Q: What does Meep, on r2SCAN give for Ba2CaOsO6 in Fm-3m?
A: The wire-grid PER at 365 nm is 12.8 dB and the wire-grid transmittance T at λ = 365 nm is 73 %.